[transition-state theory on rev-vdW-DF2//r²SCAN+rVV10] amorphous SiO2 with 4.1 OH per nm², reaction O-H* + Ru(tmm)(CO)3 → O-Ru(CO)3(tmm·H)* (Ru(tmm)(CO)3 = tricarbonyl(trimethylenemethane)ruthenium) at a full inhibitor layer of CF3COOH (bound by CF3COOH + OH* → C2O2F3* + H2O; 3.4 per nm²), 1.45 nm² cell, gas at 10 Pa (remark: not checked against measurements; a higher saddle may lie on the way; from a constrained structure, not a true saddle; one patch of a glass that a learned potential made; the slab has a lower form; with estimated vibrations): log10 of the first-order rate constant for reaction of the adsorbed species, in s⁻¹, at 250 °C = -6.4
[transition-state theory on rev-vdW-DF2//r²SCAN+rVV10] Ru(0001) surface covered by a quarter monolayer of oxygen on hcp sites in a (2×2) pattern, reaction Ru(EtCp)2 → Ru(EtCp)* + EtCp* (Ru(EtCp)2 = bis(ethylcyclopentadienyl)ruthenium), 1.01 nm² periodic slab, gas held at 10 Pa (remark: this method missed its lab check on sticking probabilities; a structure isn't fully relaxed; crowded by its periodic images; the saddle may be that of another motion; with estimated vibrations): log10 of the first-order rate constant for reaction of the adsorbed species, in s⁻¹, at 250 °C = -2.4
[transition-state theory on ωB97M-V//r²SCAN+rVV10] amorphous Si2N2O with 1.7 NH2, 3.4 OH and 3.4 NH per nm², reaction OH* + BuSH → SBu* + H2O (BuSH = butanethiol), 1.18 nm² cell, gas at 10 Pa (remark: r2SCAN+rVV10 missed its lab check on sticking probabilities; its edge-sharing tetrahedra may be unusually reactive; one patch of a glass that a learned potential made; the slab has a lower form; with estimated vibrations): log10 of the first-order rate constant for reaction of the adsorbed species, in s⁻¹, at 250 °C = -4.5
[transition-state theory on HSE06-D3(BJ)//r²SCAN+rVV10] amorphous HfO2 with 6.7 OH per nm², reaction MoO2Cl2 → MoO2Cl* + Cl* at a full inhibitor layer of butanethiol (bound by BuSH + OH* → C4H9S* + H2O; 3.3 per nm²), less one molecule per cell,, 1.19 nm² cell, gas at 10 Pa (remark: not checked against measurements; from a constrained structure, not a true saddle; one patch of a glass that a learned potential made; with estimated vibrations): log10 of the first-order rate constant for reaction of the adsorbed species, in s⁻¹, at 400 °C = 11.8
[transition-state theory on optB88-vdW//r²SCAN+rVV10] clean tungsten (110) surface, reaction Hf(NEtMe)4 → Hf(NEtMe)3* + NEtMe* (Hf(NEtMe)4 = tetrakis(ethylmethylamido)hafnium) at a full inhibitor layer of bis(dimethylamino)dimethylsilane (bound by SiMe2(NMe2)2 → SiC4H12N* + C2H6N*; 1.3 per nm²), 1.48 nm² periodic slab, gas held at 10 Pa (remark: not checked against measurements; an unconfirmed saddle; the inhibitors move aside, over an unknown barrier; the top may be a constrained point on the way into the layer; with estimated vibrations): log10 of the first-order rate constant for reaction of the adsorbed species, in s⁻¹, at 250 °C = -17.8
[transition-state theory on HSE06-D3(BJ)//r²SCAN+rVV10] amorphous TiO2 with 4.1 OH per 100 Å² of surface, reaction O-H* + MoO2Cl2 → O-MoO2Cl* + HCl at a full inhibitor layer of butylphosphonic acid (bound by BuPO3H2 + OH* → PC4H10O3* + H2O; 3.4 per nm²), 1.46 nm² periodic slab, gas held at 10 Pa (remark: not checked against measurements; a higher saddle may lie on the way; an unconfirmed saddle; one patch of a glass that a learned potential made; with estimated vibrations): log10 of the first-order rate constant for reaction of the adsorbed species, in s⁻¹, at 400 °C = -7.8
[transition-state theory on optB88-vdW//r²SCAN+rVV10] pristine TiN(100), reaction [C5H7O2]* + Ru(EtCp)2 → EtCp* + [C5H7O2]Ru(EtCp)* (Ru(EtCp)2 = bis(ethylcyclopentadienyl)ruthenium) at a full inhibitor layer of acetylacetone (enol) (bound by Hacac → C5H7O2* + ½ H2; 3.4 per nm²), less one molecule per cell,, 1.78 nm² periodic slab, gas held at 10 Pa (remark: not checked against measurements; a structure isn't fully relaxed; from a constrained structure, not a true saddle; its electronic state is in doubt; with estimated vibrations): log10 of the first-order rate constant for reaction of the adsorbed species, in s⁻¹, at 250 °C = -30.7
[transition-state theory on optB88-vdW//r²SCAN+rVV10] amorphous Al2O3 with 7.2 OH per 100 Å² of surface, reaction O-[C3H9Si]* + MoOCl4 → O-MoCl4(O[C3H9Si])* at a full inhibitor layer of (dimethylamino)trimethylsilane (bound by SiMe3(NMe2) + H* → SiC3H9* + C2H7N; 2.7 per nm²), 1.11 nm² periodic slab, gas held at 10 Pa (remark: not checked against measurements; an unconfirmed saddle; one patch of a glass that a learned potential made; the slab has a lower form; with estimated vibrations): log10 of the first-order rate constant for reaction of the adsorbed species, in s⁻¹, at 400 °C = -0.4
[transition-state theory on ωB97M-V//r²SCAN+rVV10] dimerized (100) face of Si0.5Ge0.5 (2×1 reconstruction, every dimer atom singly H-terminated), reaction Ge-H* + SiH2Cl2 → Ge-SiH2Cl* + HCl, 1.22 nm² periodic slab, gas held at 10 Pa (remark: r2SCAN+rVV10 missed its lab check on sticking probabilities; one random arrangement of the alloy; with estimated vibrations): log10 of the first-order rate constant for reaction of the adsorbed species, in s⁻¹, at 250 °C = -5.8
[transition-state theory on rev-vdW-DF2//r²SCAN+rVV10] model native oxide of Mo: a-MoO3, 4.1 OH nm⁻², reaction O-H* + MoO2Cl2 → O-MoOCl2(OH)*, 1.46 nm² periodic slab, gas held at 10 Pa (remark: this method missed its lab check on sticking probabilities; an approximate top, which may be no true saddle; one patch of a glass that a learned potential made; with estimated vibrations): log10 of the first-order rate constant for reaction of the adsorbed species, in s⁻¹, at 250 °C = 8.4
[transition-state theory on optB88-vdW//r²SCAN+rVV10] amorphous Si3N4 with surface densities of 4.3 NH2 and 4.3 NH per nm², reaction [C11H19O2]* + Ru(EtCp)2 → EtCp* + [C11H19O2]Ru(EtCp) (Ru(EtCp)2 = bis(ethylcyclopentadienyl)ruthenium) at a full inhibitor layer of 2,2,6,6-tetramethyl-3,5-heptanedione (enol) (bound by Hthd + NH2* → C11H19O2* + NH3; 1.7 per nm²), 1.16 nm² periodic slab, gas held at 10 Pa (remark: not checked against measurements; from a constrained structure, not a true saddle; its edge-sharing tetrahedra may be unusually reactive; one patch of a glass that a learned potential made; the slab has a lower form; with estimated vibrations): log10 of the first-order rate constant for reaction of the adsorbed species, in s⁻¹, at 250 °C = -87.4
[transition-state theory on rev-vdW-DF2//r²SCAN+rVV10] H-passivated 4H-SiC(0001) with one H atom per top-layer Si, reaction Si-H* + Hf(NMe2)4 → Si-NMe2* + HfH(NMe2)3 (Hf(NMe2)4 = tetrakis(dimethylamido)hafnium), 0.98 nm² periodic slab, gas held at 10 Pa (remark: this method missed its lab check on sticking probabilities; on the hexagonally stacked one of this polytype's two terraces; with estimated vibrations): log10 of the first-order rate constant for reaction of the adsorbed species, in s⁻¹, at 250 °C = -9.8
[transition-state theory on optB88-vdW//r²SCAN+rVV10] clean molybdenum (110) surface, reaction [C4H7O]* + Mo(CO)6 → [C4H7O]Mo(CO)5* + CO at a full inhibitor layer of butanal (bound by butanal → C4H7O* + ½ H2; 5.9 per nm²), less one molecule per cell,, 1.54 nm² periodic slab, gas held at 10 Pa (remark: not checked against measurements; a higher saddle may lie on the way; an unconfirmed saddle; with estimated vibrations): log10 of the first-order rate constant for reaction of the adsorbed species, in s⁻¹, at 250 °C = -14.1
[transition-state theory on ωB97M-V//r²SCAN+rVV10] hydroxylated m-ZrO2(-111) surface (4.5 bridging OH/nm²), reaction O-[C3H9Si]* + HfCl4 → O-HfCl3* + [C3H9Si]Cl at a full inhibitor layer of (dimethylamino)trimethylsilane (bound by SiMe3(NMe2) + H* → SiC3H9* + C2H7N; 3.0 per nm²), less one molecule per cell,, 1.33 nm² periodic slab, gas held at 10 Pa (remark: not checked against measurements; with estimated vibrations): log10 of the first-order rate constant for reaction of the adsorbed species, in s⁻¹, at 250 °C = -0.5
[transition-state theory on rev-vdW-DF2//r²SCAN+rVV10] clean copper (111) surface, reaction [C2F3O2]* + HfCl4 → Cl* + [C2F3O2]HfCl3* at a full inhibitor layer of CF3COOH (bound by CF3COOH → C2O2F3* + ½ H2; 6.1 per nm²), less one molecule per cell,, 1.48 nm² periodic slab, gas held at 10 Pa (remark: not checked against measurements; from a constrained structure, not a true saddle; the top may be a constrained point on the way into the layer; with estimated vibrations): log10 of the first-order rate constant for reaction of the adsorbed species, in s⁻¹, at 250 °C = 7.6
[transition-state theory on HSE06-D3(BJ)//r²SCAN+rVV10] AlN(0001), with NH2 on three in four of the top Al atoms and NH3 on the rest, reaction NH2* + Hacac → acac* + NH3 (Hacac = acetylacetone (enol)), 1.00 nm² cell, gas at 10 Pa (remark: r2SCAN+rVV10 missed its lab check on sticking probabilities; an upper limit; from a constrained structure, not a true saddle; the polar slab has an unscreened field; with estimated vibrations): log10 of the first-order rate constant for reaction of the adsorbed species, in s⁻¹, at 250 °C = -24.0
[transition-state theory on rev-vdW-DF2//r²SCAN+rVV10] OH-covered Cu2O(100) (5.6 bridging OH per nm²), a model for native Cu oxide, reaction Ru(tmm)(CO)3 → Ru(tmm)(CO)2* + CO (Ru(tmm)(CO)3 = tricarbonyl(trimethylenemethane)ruthenium) at a full inhibitor layer of acetylacetone (enol) (bound by Hacac + OH* → C5H7O2* + H2O; 2.8 per nm²), 1.43 nm² periodic slab, gas held at 10 Pa (remark: not checked against measurements; a higher saddle may lie on the way; from a constrained structure, not a true saddle; the constraint may raise the top; with estimated vibrations): log10 of the first-order rate constant for reaction of the adsorbed species, in s⁻¹, at 250 °C = -19.4
[transition-state theory on optB88-vdW//r²SCAN+rVV10] amorphous Ta2O5 with 4.7 OH per nm², reaction BuSH → SBu* + H* (by S-H scission; BuSH = butanethiol), 1.27 nm² cell, gas at 10 Pa (remark: r2SCAN+rVV10 missed its lab check on sticking probabilities; one patch of a glass that a learned potential made; the slab has a lower form; with estimated vibrations): log10 of the first-order rate constant for reaction of the adsorbed species, in s⁻¹, at 250 °C = 5.1
[transition-state theory on rev-vdW-DF2//r²SCAN+rVV10] Si(100)-(2×1) with H-Si-Si-H surface dimers (one H per dimer atom), reaction SiH2I2 → SiH2I* + I* (opening one of the surface's Si-Si bonds), 1.18 nm² periodic slab, gas held at 10 Pa (remark: this method missed its lab check on sticking probabilities; with estimated vibrations): log10 of the first-order rate constant for reaction of the adsorbed species, in s⁻¹, at 250 °C = -3.4
[transition-state theory on rev-vdW-DF2//r²SCAN+rVV10] bare C54-TiSi2(001), reaction Hf(NEtMe)4 → Hf(NEtMe)3* + NEtMe* (with further changes of bonds; Hf(NEtMe)4 = tetrakis(ethylmethylamido)hafnium), 1.57 nm² cell, gas at 10 Pa (remark: this method missed its lab check on sticking probabilities; includes a rearrangement of the surface; its electronic state is in doubt; other bonds change too; the saddle may be that of another motion; the slab has a lower form): log10 of the first-order rate constant for reaction of the adsorbed species, in s⁻¹, at 250 °C = 9.7